Relaxed structures from a DFT study of interstitial O near the interface of amorphous SiO2 on amorphous InGaZnO4 (model 2)

They can include metastable forms and reference structures, such as a clean host or a free molecule. Learned potentials proposed many of the starting structures, and made any amorphous part.

A periodic cell (Ga20In20O151Si35Zn20, charge +2), relaxed in r2SCAN:
246
Lattice="11 0 0 0 11 0 0 0 26.7144" pbc="T T T"
In 8.364 5.699 0.031
In 10.94 9.096 0.043
Zn 8.988 1.192 0.228
O 6.96 1.429 0.162
O 3.45 9.101 0.159
O 7.21 3.92 0.536
Zn 10.688 3.541 0.607
O 6.805 6.894 0.805
Zn 5.873 0.125 0.94
O 6.8 9.453 0.974
O 9.713 10.598 1.039
Ga 2.521 10.579 1.124
Zn 2.509 7.683 1.211
O 4.188 6.725 1.284
O 9.813 7.885 1.375
Zn 2.293 2.608 1.647
O 4.163 5.359 1.663
O 4.222 0.071 1.804
O 9.529 2.43 1.811
O 1.39 9.248 1.858
O 0.974 4.147 2.018
O 9.098 5.329 2.053
O 1.607 0.897 2.187
Zn 10.798 6.513 2.264
In 8.514 9.245 2.317
Zn 10.55 0.761 2.467
In 7.867 3.45 2.583
In 5.848 6.711 2.653
O 1.654 6.856 2.82
O 3.315 3.183 3.122
In 2.785 5.164 3.345
O 6.588 2.036 3.417
O 7.579 7.66 3.531
Ga 4.585 10.286 3.465
O 8.959 10.873 3.573
O 6.798 5.097 3.66
Ga 1.623 8.622 3.665
O 3.531 8.795 3.7
In 0.02 3.613 3.778
Ga 8.589 5.974 3.816
O 6.389 10.199 3.782
Zn 4.793 2.394 4.03
Zn 1.944 0.921 4.299
O 0.142 1.647 4.258
O 4.457 6.311 4.303
O 10.228 6.659 4.328
O 9.124 4.069 4.403
O 3.88 0.618 4.532
Ga 7.342 0.701 4.478
O 0.894 10.048 4.647
O 1.52 4.657 5.097
Zn 10.088 0.072 5.178
Zn 6.916 8.697 5.161
Ga 5.743 5.161 5.322
Ga 3.725 7.744 5.416
O 4.526 3.721 5.542
O 1.793 7.783 5.489
O 8.668 1.347 5.691
O 5.05 9.012 5.959
O 6.617 6.739 6.128
O 8.382 9.574 6.089
O 6.221 0.969 6.242
O 2.324 1.83 6.246
Ga 2.754 3.635 6.153
In 0.239 6.34 6.152
In 9.05 3.295 6.439
O 7.026 4.22 6.407
In 4.352 0.04 6.529
Ga 1.096 9.499 6.479
O 10.983 10.998 6.942
O 9.521 5.353 7.047
O 3.959 6.645 6.955
Zn 7.913 0.4 7.336
Zn 6.187 2.687 7.292
Ga 7.723 5.811 7.318
O 2.709 9.875 7.254
Ga 0.879 1.521 7.416
O 10.889 8.325 7.435
O 10.893 3.065 7.454
Zn 5.529 7.727 7.5
Ga 9.062 8.834 7.603
O 2.801 4.115 7.915
O 8.037 2.289 8.143
O 1.071 6.09 8.18
Ga 2.98 5.98 8.349
O 8.197 7.403 8.359
O 4.433 0.636 8.581
Zn 0.153 4.455 8.809
O 8.379 10.126 8.788
Zn 3.374 2.498 8.857
O 5.39 3.073 8.995
O 5.411 8.762 9.028
O 1.698 1.447 9.065
O 7.208 5.223 9.053
Ga 0.672 7.823 9.233
In 3.529 9.726 9.186
O 2.583 7.743 9.515
Ga 8.611 2.693 9.838
O 4.201 5.784 9.772
Ga 8.725 6.157 9.815
Ga 5.67 4.66 9.92
O 0.512 9.586 10.02
O 9.985 1.499 10.119
Zn 9.817 10.562 10.062
O 9.498 4.375 10.166
O 10.329 7.075 10.222
In 7.006 8.913 10.324
In 5.282 1.33 10.459
Ga 0.711 1.971 10.509
O 3.694 2.648 10.825
O 1.045 3.818 10.762
O 7.349 2.13 11.095
Ga 3.722 7.077 11.123
O 3.494 10.61 11.061
O 7.887 7.098 11.176
O 6.088 10.605 11.306
O 8.713 9.723 11.528
Ga 2.735 3.927 11.639
O 5.915 4.73 11.739
In 1.568 10.111 11.743
O 5.326 7.871 11.843
Zn 10.558 4.632 11.934
O 0.921 1.104 12.09
O 3.005 5.682 12.216
O 2.722 8.264 12.248
In 9.656 7.944 12.256
In 7.588 0.358 12.495
Zn 6.943 3.381 12.67
O 10.821 6.298 12.785
In 6.7 6.397 12.781
In 4.394 9.635 12.773
Zn 1.492 7.051 13.182
O 0.319 9.042 13.287
O 2.576 3.412 13.394
O 6.158 1.849 13.47
O 8.107 4.732 13.498
O 10.356 3.469 13.605
O 9.012 0.742 13.821
O 8.188 7.56 13.826
O 2.45 10.473 13.786
In 0.951 2.086 13.899
O 5.654 10.486 14.155
In 3.465 5.051 14.27
O 5.274 6.21 14.387
Si 1.143 9.844 14.481
Si 9.182 4.104 14.575
Si 5.615 0.999 14.756
O 0.177 0.069 14.974
O 2.175 6.5 15.061
Si 9.53 10.996 15.128
O 4.148 1.505 15.229
O 8.959 9.509 15.292
O 8.302 3.034 15.414
Si 8.174 8.111 15.352
O 4.028 8.232 15.584
O 1.653 2.485 15.725
O 9.851 5.04 15.734
Si 5.3 7.228 15.69
O 1.434 8.904 15.748
O 6.602 8.141 15.766
O 6.608 1.162 16.035
Si 3.173 2.395 16.149
O 3.896 3.963 16.145
Si 2.528 7.762 16.05
O 9.2 0.799 16.477
Si 7.994 1.87 16.492
O 8.879 7.259 16.506
O 5.091 6.212 16.932
Si 9.397 5.848 17.077
Si 4.654 4.738 17.425
O 2.563 7.519 17.627
O 3.169 1.927 17.678
O 5.917 3.886 17.868
O 8.224 5.079 17.881
O 7.988 2.436 17.998
O 10.554 6.164 18.159
O 0.747 0.766 18.409
Si 7.405 3.843 18.517
O 3.618 4.835 18.631
Si 2.016 1.754 18.797
Si 2.571 7.918 19.202
O 1.393 3.175 19.251
O 9.853 9.767 19.259
O 2.984 9.452 19.476
Si 10.844 0.042 19.563
Si 10.848 6.544 19.717
O 1.119 7.532 19.768
O 2.879 1.072 19.99
O 3.638 7.035 20.013
O 7.386 3.881 20.126
Si 3.787 5.444 20.135
O 9.913 1.128 20.35
O 9.678 7.417 20.444
O 0.123 5.143 20.506
Si 2.538 10.595 20.547
Si 1.255 3.984 20.646
Si 9.274 8.981 20.604
O 0.94 10.498 20.639
O 5.254 5.227 20.695
O 2.654 4.722 21.023
O 7.68 9.041 20.96
Si 6.495 4.464 21.352
Si 9.378 0.585 21.79
O 0.981 2.859 21.78
O 9.795 9.97 21.846
O 7.755 0.54 21.897
O 3.145 10.471 22.017
O 7.33 5.516 22.223
Si 7.212 10.016 22.2
O 5.881 3.273 22.256
O 5.619 9.899 22.282
O 10.024 1.512 22.944
Si 4.385 10.624 23.013
Si 0.445 2.263 23.167
O 4.841 1.129 23.368
O 9.584 4.978 23.398
O 8.835 7.41 23.393
Si 8.239 5.895 23.496
Si 5.291 2.649 23.599
O 7.772 9.715 23.709
O 1.362 1.223 24.041
O 3.938 3.391 24.182
O 0.46 3.482 24.223
O 0.916 6.02 24.262
Si 8.836 8.693 24.377
O 3.941 9.94 24.408
Si 10.761 4.897 24.471
O 6.435 2.814 24.757
O 3.179 7.393 24.827
O 10.255 9.266 24.838
O 7.501 5.649 24.89
Si 2.02 6.399 25.377
Si 3.986 8.682 25.399
O 5.55 8.293 25.566
Si 1.161 1.298 25.654
Si 3.441 3.551 25.704
O 8.165 8.197 25.811
O 2.735 4.994 25.911
O 10.224 4.921 26.031
O 10.743 1.859 26.207
O 2.332 2.407 26.266
O 1.482 10.85 26.302
Si 6.33 2.882 26.369
O 1.229 7.167 26.575
Si 6.761 8.236 26.595
O 4.723 3.149 26.67

A periodic cell (Ga20In20O151Si35Zn20, charge +2), relaxed in r2SCAN:
246
Lattice="11 0 0 0 11 0 0 0 26.7144" pbc="T T T"
In 8.538 5.75 0.072
Zn 9.052 1.161 0.242
O 7.055 1.522 0.213
O 3.551 9.039 0.17
O 7.283 4.019 0.51
O 7.072 7.215 0.548
Zn 10.784 3.495 0.581
O 5.784 6.64 0.726
O 6.849 9.709 0.932
O 9.8 10.549 1.028
Ga 2.608 10.498 1.106
O 9.725 7.81 1.226
Zn 2.598 7.555 1.256
Zn 6.042 0.453 1.424
Zn 2.376 2.499 1.711
O 9.568 2.44 1.844
O 3.71 6.163 1.821
O 1.473 9.158 1.821
O 4.249 0.036 1.871
O 1.016 4.014 2.041
O 9.033 5.336 2.134
O 1.645 0.805 2.212
In 8.471 9.182 2.259
Zn 10.574 6.615 2.45
Zn 10.581 0.674 2.455
In 7.827 3.423 2.547
In 5.49 6.613 2.771
O 3.48 3.258 3.028
O 1.35 6.834 2.998
O 6.543 1.854 3.225
In 2.629 5.145 3.254
O 7.352 7.589 3.414
Ga 4.521 10.185 3.507
O 8.911 10.77 3.543
In 10.905 3.515 3.714
O 6.654 4.994 3.672
Ga 1.608 8.568 3.665
O 3.525 8.657 3.734
O 6.334 10.144 3.784
Ga 8.368 5.942 3.873
Zn 4.768 2.312 4.044
O 0.091 1.55 4.216
Zn 1.896 0.827 4.333
O 9.04 4.017 4.41
Ga 7.318 0.618 4.46
O 4.317 6.145 4.512
O 9.922 6.742 4.478
O 3.837 0.547 4.558
O 0.887 9.979 4.647
O 1.422 4.572 5.073
Zn 6.87 8.619 5.121
Zn 10.045 10.999 5.165
Ga 5.662 5.051 5.382
Ga 3.662 7.655 5.525
O 4.516 3.538 5.637
O 1.748 7.733 5.581
O 8.624 1.302 5.651
O 5.014 8.945 5.974
Ga 2.684 3.571 6.12
In 0.169 6.297 6.14
O 6.613 6.674 6.102
O 8.301 9.532 6.088
O 6.183 0.923 6.204
O 2.227 1.772 6.217
In 8.997 3.228 6.438
O 6.989 4.167 6.436
Ga 1.06 9.435 6.496
In 4.335 10.97 6.545
O 10.936 10.93 6.939
O 9.499 5.271 7.117
O 3.967 6.628 7.086
Zn 7.869 0.353 7.314
Zn 6.099 2.629 7.283
Ga 7.694 5.757 7.326
O 2.67 9.842 7.275
Ga 0.823 1.454 7.428
O 10.818 2.983 7.471
Zn 5.569 7.696 7.518
O 10.831 8.28 7.456
Ga 9.014 8.796 7.594
O 2.751 4.063 7.883
O 7.97 2.227 8.14
O 1.028 6.054 8.193
O 8.145 7.363 8.348
Ga 2.923 5.907 8.387
O 4.403 0.608 8.578
Zn 0.017 4.451 8.748
O 8.345 10.093 8.782
Zn 3.329 2.47 8.855
O 5.344 3.042 9.004
O 5.393 8.752 9.033
O 1.66 1.417 9.072
O 7.142 5.207 9.067
Ga 0.632 7.786 9.244
In 3.498 9.684 9.198
O 2.541 7.714 9.554
Ga 8.568 2.656 9.827
O 4.104 5.695 9.838
Ga 8.667 6.134 9.825
Ga 5.618 4.626 9.944
O 0.474 9.551 10.038
Zn 9.79 10.541 10.044
O 9.953 1.477 10.12
O 9.445 4.347 10.163
O 10.278 7.046 10.225
In 6.97 8.908 10.344
In 5.234 1.298 10.47
Ga 0.676 1.971 10.512
O 3.655 2.635 10.824
O 1.014 3.807 10.782
O 7.312 2.114 11.093
Ga 3.673 7.065 11.145
O 3.474 10.595 11.063
O 7.85 7.094 11.182
O 6.059 10.592 11.332
O 8.688 9.718 11.527
Ga 2.708 3.932 11.639
In 1.542 10.109 11.745
O 5.889 4.716 11.761
O 5.287 7.856 11.848
Zn 10.536 4.624 11.929
O 0.896 1.1 12.093
O 2.95 5.685 12.25
In 9.634 7.943 12.251
O 2.694 8.268 12.276
In 7.576 0.358 12.497
Zn 6.942 3.375 12.672
O 10.797 6.297 12.778
In 6.681 6.389 12.789
In 4.369 9.629 12.796
Zn 1.46 7.051 13.206
O 0.296 9.046 13.3
O 2.599 3.396 13.396
O 6.168 1.845 13.48
O 8.109 4.726 13.496
O 10.36 3.465 13.614
O 8.995 0.75 13.827
O 8.175 7.561 13.827
O 2.429 10.489 13.79
In 0.964 2.085 13.905
O 5.637 10.489 14.172
In 3.457 5.057 14.274
O 5.271 6.214 14.396
Si 1.126 9.852 14.486
Si 9.187 4.106 14.579
Si 5.618 1.003 14.766
O 0.167 0.083 14.982
Si 9.518 0.008 15.134
O 2.164 6.505 15.071
O 4.153 1.53 15.222
O 8.956 9.517 15.293
O 8.307 3.051 15.438
Si 8.17 8.119 15.351
O 4.022 8.245 15.558
O 1.671 2.518 15.729
O 9.865 5.058 15.722
Si 5.298 7.247 15.687
O 6.598 8.163 15.763
O 1.428 8.913 15.752
O 6.605 1.177 16.05
Si 2.528 7.774 16.045
Si 3.196 2.433 16.142
O 3.921 3.999 16.149
O 9.192 0.807 16.487
Si 7.992 1.884 16.512
O 8.873 7.265 16.505
O 5.099 6.25 16.942
Si 9.428 5.865 17.071
Si 4.684 4.769 17.433
O 2.592 7.533 17.62
O 3.224 1.989 17.675
O 5.961 3.932 17.862
O 8.286 5.085 17.904
O 7.992 2.446 18.022
O 10.604 6.203 18.128
O 0.82 0.813 18.36
Si 7.438 3.869 18.535
O 3.676 4.854 18.662
Si 2.068 1.809 18.785
Si 2.614 7.951 19.189
O 9.909 9.823 19.184
O 1.435 3.219 19.255
O 3.042 9.487 19.438
Si 10.913 0.085 19.506
Si 10.889 6.587 19.688
O 1.159 7.575 19.759
O 2.935 1.119 19.968
O 3.679 7.075 20.007
O 7.41 3.936 20.146
Si 3.834 5.486 20.158
O 10.001 1.197 20.279
O 9.706 7.472 20.385
O 0.158 5.19 20.49
Si 9.311 9.041 20.522
Si 2.601 10.635 20.506
Si 1.292 4.031 20.649
O 1.002 10.532 20.585
O 5.293 5.292 20.754
O 7.715 9.118 20.881
O 2.687 4.774 21.035
Si 6.538 4.514 21.39
O 7.793 0.634 21.73
Si 9.423 0.654 21.699
O 1.023 2.91 21.788
O 9.844 10.037 21.75
O 3.227 10.518 21.964
Si 7.269 10.119 22.111
O 5.92 3.308 22.274
O 7.388 5.543 22.284
O 5.692 9.936 22.318
O 10.061 1.537 22.893
Si 4.423 10.649 23.015
Si 0.48 2.279 23.159
O 8.861 7.55 23.341
O 4.904 1.144 23.397
O 9.684 5.123 23.419
Si 8.329 6.02 23.504
Si 5.344 2.671 23.618
O 7.958 9.922 23.58
O 1.398 1.238 24.033
O 3.995 3.401 24.214
O 0.454 3.481 24.23
Si 9.006 8.884 24.25
O 1.057 6.007 24.257
O 3.864 9.952 24.361
Si 10.858 4.938 24.481
O 10.484 9.289 24.717
O 6.505 2.861 24.76
O 3.353 7.35 24.846
O 7.649 5.833 24.941
Si 2.148 6.401 25.384
O 5.675 8.548 25.41
Si 4.054 8.722 25.38
Si 1.242 1.28 25.653
Si 3.508 3.549 25.743
O 8.311 8.652 25.725
O 2.799 4.984 25.959
O 10.344 4.935 26.054
O 10.816 1.822 26.224
O 2.406 2.387 26.277
O 1.577 10.833 26.293
Si 6.41 2.945 26.372
Si 6.884 8.663 26.412
O 1.331 7.205 26.537
O 4.805 3.188 26.701
In 0.021 9.056 26.707

A periodic cell (Ga20In20O151Si35Zn20, charge +1, net moment 1 μB), relaxed in r2SCAN:
246
Lattice="11 0 0 0 11 0 0 0 26.7144" pbc="T T T"
In 8.456 5.84 0.122
O 6.984 1.556 0.181
O 3.433 8.955 0.205
Zn 9.007 1.216 0.256
Zn 10.752 3.541 0.614
O 7.204 4.048 0.566
O 6.896 7.066 0.875
O 6.808 9.598 0.913
Zn 5.894 0.28 1
O 9.713 10.588 0.995
O 4.654 6.063 1.058
Ga 2.505 10.527 1.124
Zn 2.355 7.613 1.194
O 9.74 7.832 1.279
O 3.384 5.887 1.381
Zn 2.388 2.566 1.694
O 4.214 0.04 1.765
O 9.559 2.46 1.842
O 1.333 9.226 1.844
O 1.03 4.078 2.052
O 9.099 5.339 2.139
O 1.63 0.882 2.168
In 8.489 9.258 2.279
Zn 10.695 6.606 2.392
Zn 10.566 0.717 2.459
In 7.856 3.456 2.579
In 5.911 6.695 2.693
O 3.624 3.389 2.843
O 1.545 6.858 2.894
O 6.583 2.002 3.355
In 2.728 5.153 3.385
Ga 4.567 10.286 3.447
O 7.588 7.666 3.564
O 8.932 10.838 3.558
In 10.959 3.55 3.739
O 6.787 5.071 3.708
Ga 1.617 8.616 3.668
O 3.527 8.775 3.656
O 6.363 10.196 3.773
Ga 8.563 5.944 3.924
Zn 4.791 2.417 4
O 4.436 6.301 4.243
Zn 1.912 0.836 4.29
O 0.151 1.614 4.271
O 9.112 4.067 4.445
O 10.161 6.717 4.42
O 3.858 0.645 4.483
Ga 7.35 0.695 4.455
O 0.918 10.027 4.652
O 1.485 4.593 5.103
Zn 10.063 0.09 5.183
Zn 6.896 8.725 5.163
Ga 5.693 5.143 5.362
Ga 3.717 7.735 5.405
O 4.448 3.727 5.495
O 1.799 7.762 5.512
O 8.628 1.373 5.67
O 5.017 9.009 5.948
O 6.607 6.721 6.122
O 8.339 9.584 6.126
O 6.176 0.963 6.241
Ga 2.713 3.596 6.191
In 0.229 6.32 6.184
O 2.353 1.775 6.306
O 6.977 4.2 6.438
In 4.292 0.088 6.518
In 9.047 3.265 6.474
Ga 1.082 9.485 6.489
O 3.979 6.595 6.925
O 10.968 10.966 6.96
O 9.5 5.324 7.068
Zn 7.889 0.377 7.311
Zn 6.205 2.64 7.343
Ga 7.698 5.786 7.332
O 2.699 9.865 7.259
O 10.877 8.302 7.444
Ga 0.873 1.473 7.45
O 10.918 3.043 7.464
Zn 5.524 7.732 7.485
Ga 9.05 8.824 7.611
O 2.799 4.103 7.94
O 8.069 2.257 8.163
O 1.075 6.071 8.189
Ga 2.992 5.968 8.345
O 8.187 7.386 8.359
O 4.429 0.616 8.591
Zn 0.174 4.423 8.83
O 8.373 10.109 8.809
Zn 3.352 2.477 8.888
O 5.401 3.047 9.033
O 5.408 8.727 9.04
O 1.679 1.405 9.105
O 7.209 5.209 9.075
Ga 0.671 7.808 9.24
In 3.538 9.72 9.184
O 2.587 7.729 9.508
O 4.21 5.778 9.774
Ga 8.729 6.146 9.816
Ga 8.618 2.682 9.854
Ga 5.668 4.636 9.933
O 0.512 9.564 10.04
Zn 9.824 10.549 10.059
O 9.979 1.483 10.178
O 9.506 4.364 10.178
O 10.332 7.057 10.227
In 7.019 8.912 10.316
In 5.276 1.328 10.463
Ga 0.71 1.954 10.544
O 1.045 3.803 10.788
O 3.674 2.614 10.866
O 7.359 2.13 11.12
Ga 3.722 7.066 11.124
O 3.495 10.587 11.07
O 7.89 7.09 11.181
O 6.096 10.601 11.314
O 8.725 9.711 11.543
Ga 2.739 3.905 11.667
O 5.907 4.725 11.759
In 1.573 10.098 11.757
Zn 10.566 4.646 11.941
O 5.323 7.86 11.855
O 0.929 1.089 12.128
O 3.011 5.67 12.225
In 9.663 7.923 12.26
O 2.719 8.247 12.256
In 7.618 0.363 12.476
Zn 6.934 3.374 12.683
O 10.804 6.286 12.842
In 6.697 6.396 12.784
In 4.403 9.628 12.771
Zn 1.482 7.041 13.186
O 0.319 9.038 13.309
O 2.559 3.425 13.434
O 6.176 1.828 13.489
O 8.093 4.729 13.524
O 10.344 3.453 13.617
O 9.004 0.735 13.849
O 8.173 7.569 13.837
O 2.458 10.455 13.808
In 0.946 2.088 13.925
O 5.641 10.464 14.183
In 3.465 5.064 14.281
O 5.277 6.215 14.409
Si 1.146 9.836 14.498
Si 9.177 4.095 14.584
Si 5.623 0.979 14.768
O 0.177 0.059 14.998
O 2.182 6.501 15.098
O 4.159 1.502 15.239
Si 9.531 10.991 15.151
O 8.956 9.507 15.329
O 8.293 3.034 15.437
Si 8.175 8.107 15.364
O 4.034 8.234 15.624
O 9.859 5.019 15.748
Si 5.302 7.225 15.715
O 1.656 2.456 15.759
O 6.61 8.13 15.808
O 1.436 8.905 15.775
O 6.609 1.148 16.057
Si 2.531 7.765 16.081
Si 3.182 2.386 16.16
O 3.903 3.956 16.161
O 9.204 0.802 16.5
Si 7.991 1.867 16.51
O 8.895 7.249 16.508
O 5.089 6.206 16.956
Si 9.406 5.838 17.079
Si 4.649 4.732 17.443
O 3.195 1.92 17.693
O 2.567 7.539 17.665
O 5.914 3.893 17.912
O 8.229 5.08 17.892
O 7.98 2.438 18.018
O 10.568 6.151 18.16
O 0.779 0.731 18.413
Si 7.411 3.851 18.539
O 3.603 4.824 18.642
Si 2.036 1.735 18.801
Si 2.574 7.905 19.245
O 9.885 9.739 19.246
O 1.39 3.147 19.254
Si 10.864 0.022 19.564
O 2.995 9.431 19.559
Si 10.846 6.523 19.721
O 1.119 7.509 19.802
O 2.897 1.062 20.003
O 3.637 7.007 20.046
O 7.412 3.914 20.151
Si 3.772 5.412 20.153
O 9.911 1.11 20.322
O 9.664 7.396 20.431
O 0.106 5.115 20.505
Si 9.266 8.962 20.578
Si 2.547 10.602 20.597
Si 1.236 3.954 20.65
O 5.231 5.17 20.722
O 0.946 10.509 20.672
O 7.664 9.03 20.91
O 2.631 4.695 21.034
Si 6.485 4.43 21.383
O 7.727 0.529 21.82
Si 9.353 0.571 21.754
O 0.953 2.828 21.778
O 9.773 9.956 21.817
Si 7.188 10.007 22.149
O 3.146 10.53 22.075
O 5.9 3.18 22.228
O 7.238 5.483 22.326
O 5.595 9.862 22.264
O 9.986 1.488 22.922
Si 4.403 10.595 23.066
Si 0.407 2.236 23.166
O 9.517 4.965 23.424
O 8.784 7.414 23.372
O 4.95 1.06 23.472
Si 5.339 2.612 23.611
Si 8.193 5.905 23.557
O 7.771 9.743 23.65
O 1.329 1.201 24.034
O 3.953 3.33 24.129
O 0.4 3.459 24.21
O 0.865 6.004 24.184
Si 8.833 8.722 24.327
O 3.935 9.89 24.442
Si 10.72 4.882 24.467
O 6.474 2.899 24.754
O 3.179 7.346 24.793
O 10.273 9.259 24.758
O 7.532 5.724 24.996
Si 1.978 6.375 25.298
Si 3.977 8.617 25.425
Si 3.434 3.526 25.643
O 5.548 8.26 25.576
Si 1.188 1.271 25.657
O 2.661 4.936 25.77
O 8.162 8.308 25.777
O 10.233 4.913 26.044
O 10.787 1.849 26.237
O 2.383 2.355 26.229
O 1.512 10.806 26.273
Si 6.354 3.007 26.37
O 1.169 7.158 26.472
O 4.735 3.257 26.627
Si 6.775 8.341 26.586
In 10.9 9.098 26.703

A periodic cell (Ga20In20O151Si35Zn20, charge +1, net moment 1 μB), relaxed in r2SCAN:
246
Lattice="11 0 0 0 11 0 0 0 26.7144" pbc="T T T"
In 8.455 5.836 0.124
O 6.982 1.551 0.181
O 3.432 8.951 0.207
Zn 9.006 1.212 0.257
Zn 10.751 3.537 0.615
O 7.203 4.043 0.567
O 6.894 7.062 0.876
O 6.806 9.593 0.915
Zn 5.892 0.275 1
O 9.711 10.584 0.997
O 4.654 6.055 1.062
Ga 2.504 10.522 1.126
Zn 2.354 7.609 1.196
O 9.739 7.828 1.281
O 3.383 5.882 1.383
Zn 2.387 2.561 1.696
O 4.213 0.036 1.767
O 9.558 2.455 1.843
O 1.331 9.222 1.846
O 1.029 4.073 2.054
O 9.098 5.335 2.141
O 1.628 0.878 2.17
In 8.487 9.254 2.281
Zn 10.694 6.603 2.394
Zn 10.565 0.714 2.461
In 7.855 3.452 2.58
In 5.911 6.691 2.695
O 3.623 3.384 2.844
O 1.544 6.854 2.896
O 6.582 1.998 3.357
In 2.727 5.149 3.387
Ga 4.566 10.282 3.448
O 7.587 7.663 3.566
O 8.931 10.834 3.56
In 10.958 3.546 3.741
O 6.786 5.067 3.709
Ga 1.616 8.612 3.669
O 3.526 8.771 3.658
O 6.361 10.193 3.775
Ga 8.561 5.941 3.925
Zn 4.79 2.413 4.002
O 4.435 6.297 4.245
Zn 1.91 0.832 4.291
O 0.15 1.61 4.273
O 9.111 4.064 4.446
O 10.16 6.714 4.421
O 3.857 0.641 4.484
Ga 7.348 0.691 4.457
O 0.917 10.023 4.654
O 1.484 4.589 5.104
Zn 10.062 0.086 5.185
Zn 6.895 8.721 5.164
Ga 5.691 5.139 5.363
Ga 3.716 7.731 5.407
O 4.447 3.724 5.496
O 1.798 7.758 5.514
O 8.627 1.369 5.672
O 5.016 9.005 5.95
O 6.606 6.717 6.123
O 8.338 9.58 6.127
O 6.175 0.959 6.242
Ga 2.712 3.592 6.193
In 0.228 6.316 6.185
O 2.352 1.771 6.307
O 6.976 4.196 6.439
In 4.291 0.084 6.519
In 9.046 3.261 6.475
Ga 1.081 9.481 6.491
O 3.978 6.591 6.926
O 10.967 10.962 6.962
O 9.499 5.32 7.07
Zn 7.888 0.373 7.313
Zn 6.204 2.636 7.345
Ga 7.697 5.782 7.334
O 2.698 9.861 7.261
O 10.875 8.298 7.446
Ga 0.872 1.469 7.452
O 10.917 3.039 7.466
Zn 5.523 7.728 7.487
Ga 9.049 8.819 7.613
O 2.798 4.099 7.941
O 8.069 2.253 8.165
O 1.074 6.068 8.19
Ga 2.991 5.964 8.347
O 8.186 7.382 8.361
O 4.428 0.612 8.593
Zn 0.173 4.42 8.832
O 8.372 10.105 8.81
Zn 3.351 2.473 8.89
O 5.4 3.043 9.035
O 5.407 8.723 9.041
O 1.678 1.401 9.106
O 7.208 5.204 9.077
Ga 0.671 7.804 9.242
In 3.537 9.716 9.185
O 2.586 7.725 9.509
O 4.209 5.774 9.775
Ga 8.728 6.142 9.818
Ga 8.617 2.678 9.855
Ga 5.667 4.632 9.934
O 0.512 9.56 10.041
Zn 9.824 10.544 10.061
O 9.978 1.479 10.18
O 9.505 4.36 10.179
O 10.331 7.053 10.229
In 7.018 8.908 10.318
In 5.274 1.323 10.464
Ga 0.71 1.95 10.546
O 1.044 3.799 10.79
O 3.673 2.61 10.867
O 7.358 2.126 11.121
Ga 3.721 7.062 11.126
O 3.495 10.583 11.072
O 7.889 7.086 11.183
O 6.095 10.597 11.315
O 8.724 9.707 11.545
Ga 2.738 3.901 11.669
O 5.906 4.721 11.761
In 1.573 10.094 11.758
Zn 10.566 4.642 11.943
O 5.323 7.856 11.857
O 0.928 1.085 12.13
O 3.01 5.666 12.227
In 9.662 7.919 12.261
O 2.719 8.243 12.257
In 7.617 0.359 12.477
Zn 6.932 3.37 12.685
O 10.803 6.282 12.843
In 6.697 6.392 12.786
In 4.402 9.624 12.772
Zn 1.482 7.037 13.187
O 0.318 9.034 13.311
O 2.558 3.421 13.436
O 6.175 1.824 13.491
O 8.092 4.725 13.525
O 10.343 3.449 13.619
O 8.173 7.565 13.839
O 2.457 10.451 13.809
O 9.003 0.73 13.851
In 0.945 2.084 13.926
O 5.64 10.46 14.185
In 3.465 5.06 14.283
O 5.276 6.211 14.41
Si 1.145 9.832 14.5
Si 9.176 4.091 14.586
Si 5.622 0.975 14.769
O 0.177 0.055 15
O 2.182 6.497 15.1
O 4.158 1.498 15.241
Si 9.531 10.986 15.152
O 8.957 9.502 15.332
O 8.293 3.029 15.438
Si 8.175 8.102 15.366
O 4.034 8.229 15.626
O 9.858 5.015 15.75
Si 5.302 7.221 15.716
O 1.656 2.452 15.761
O 6.609 8.126 15.809
O 1.436 8.901 15.777
O 6.609 1.144 16.059
Si 2.531 7.761 16.082
Si 3.182 2.382 16.161
O 3.903 3.952 16.162
O 9.203 0.798 16.502
Si 7.99 1.862 16.511
O 8.894 7.244 16.51
O 5.089 6.201 16.957
Si 9.406 5.833 17.081
Si 4.649 4.728 17.444
O 3.195 1.916 17.695
O 2.567 7.536 17.667
O 5.913 3.889 17.916
O 8.229 5.075 17.893
O 7.978 2.433 18.02
O 10.568 6.147 18.162
O 0.779 0.727 18.415
Si 7.41 3.846 18.541
O 3.601 4.821 18.643
Si 2.035 1.731 18.803
Si 2.574 7.901 19.247
O 9.885 9.735 19.248
O 1.389 3.142 19.256
Si 10.864 0.017 19.565
O 2.995 9.427 19.562
Si 10.846 6.519 19.723
O 1.118 7.505 19.803
O 2.896 1.058 20.005
O 3.636 7.002 20.049
O 7.413 3.91 20.154
Si 3.772 5.408 20.154
O 9.911 1.105 20.323
O 9.664 7.391 20.433
O 0.106 5.111 20.506
Si 9.266 8.958 20.58
Si 2.546 10.598 20.599
Si 1.236 3.949 20.652
O 5.231 5.165 20.72
O 0.946 10.504 20.674
O 7.664 9.026 20.911
O 2.632 4.69 21.035
Si 6.484 4.426 21.384
O 7.727 0.524 21.82
Si 9.352 0.566 21.755
O 0.953 2.824 21.78
O 9.773 9.952 21.819
Si 7.187 10.003 22.15
O 3.145 10.526 22.078
O 5.899 3.177 22.229
O 7.236 5.48 22.327
O 5.594 9.857 22.264
O 9.986 1.483 22.923
Si 4.403 10.591 23.067
Si 0.406 2.232 23.168
O 9.515 4.96 23.425
O 8.783 7.41 23.373
O 4.95 1.056 23.474
Si 5.338 2.608 23.612
Si 8.192 5.901 23.558
O 7.77 9.738 23.651
O 1.328 1.197 24.035
O 3.951 3.325 24.13
O 0.398 3.455 24.211
O 0.863 6 24.186
Si 8.832 8.718 24.329
O 3.935 9.887 24.444
Si 10.719 4.878 24.469
O 6.473 2.896 24.755
O 3.177 7.343 24.794
O 10.271 9.256 24.76
O 7.53 5.721 24.998
Si 1.976 6.371 25.299
Si 3.975 8.614 25.427
Si 3.433 3.522 25.644
O 5.546 8.255 25.578
Si 1.186 1.266 25.658
O 2.661 4.933 25.771
O 8.161 8.305 25.779
O 10.232 4.909 26.045
O 10.786 1.845 26.238
O 2.381 2.351 26.23
O 1.511 10.802 26.274
Si 6.353 3.003 26.371
O 1.168 7.154 26.474
O 4.733 3.253 26.627
Si 6.773 8.337 26.588
In 10.899 9.094 26.705
